Calculated properties

ωB97X-D3(BJ) predicts that the product complex of the gas-phase protolysis Ir(MeCp)(chd) + HI → Ir(chd)I + MeCpH (singlet; MeCpH: 1-methylcyclopentadiene, chd: 1,3-cyclohexadiene) has a S − ΣS(free reactants) at 298 K, 1 bar of -167.0 J/(mol K) and a q_Hirshfeld (first reactant fragment) of 0.19 e.

ωB97M-V//PBE0-D3(BJ) gives the gas-phase reaction Bi(NEt2)3 + NH3 → Bi(NH2)(NEt2)2 + HNEt2 (remark: not checked against measurements) a reaction enthalpy change, ΔH_rxn (298 K) of 4.2 kJ mol⁻¹, a ΔGr at 298 K and 1 bar of -11 kJ mol⁻¹, a ΔGr at 500 K and 1 bar of -22 kJ mol⁻¹ and a ΔGr at 700 K and 1 bar of -34 kJ mol⁻¹.